Simulation summary

orthorhombic MgSiN2 (Pna21)
functional: DFT (LDA)
hole mass (harmonic mean over directions): 1.321 m_e